DFT results

amorphous SiO2 with 4.1 OH per nm², reaction [C4H10O2Si]H* + Hf(NMe2)4 → [C4H10O2Si]Hf(NMe2)3* + HNMe2 (Hf(NMe2)4 = tetrakis(dimethylamido)hafnium) at a full inhibitor layer of butyltrihydroxysilane (bound by Si(nBu)(OH)3 + H* → SiC4H11O2* + H2O; 2.8 per nm²), 1.45 nm² cell, gas at 10 Pa
functional: transition-state theory on ωB97M-V//r2SCAN+rVV10
remark: not checked against measurements; an upper limit; one patch of a glass that a learned potential made; the slab has a lower form; with estimated vibrations
Arrhenius activation energy of desorption of the gaseous product (250 °C): 0.68 eV
log10 of the rate constant of desorption of the gaseous product in s⁻¹ (250 °C): 10.2
log10 of the reaction probability per collision (250 °C): 0.0

a-Si<sub>3</sub>N<sub>4</sub> slab terminated by NH<sub>2</sub> (4.3 nm⁻²) and NH (4.3 nm⁻²), reaction N-H* + MoO2(acac)2 → N-MoO2(acac)* + Hacac (MoO2(acac)2 = bis(acetylacetonato)dioxomolybdenum), 2.33 nm² slab cell, gas phase at 10 Pa
functional: transition-state theory on optB88-vdW//r2SCAN+rVV10
remark: not checked against measurements; its edge-sharing tetrahedra may be unusually reactive; one patch of a glass that a learned potential made; the slab has a lower form
Arrhenius activation energy of desorption of the gaseous product (250 °C): 0.71 eV
log10 of the rate constant of desorption of the gaseous product in s⁻¹ (250 °C): 11.4